RhAgP2O8 (P-1), neutral Ag-on-P antisite, 36-atom cell, from the pure elements / PBEsol (remark: doubtful: it relaxed to a cell whose proportions differ from the given one's by over 8%) / formation energy 9.65 eV
AuHf4C2S (P-6m2), neutral C monovacancy, relative to the pure elements, supercell of 32 atoms / r2SCAN (remark: doubtful: it includes the strain energy of another functional's geometry) / formation energy 3.21 eV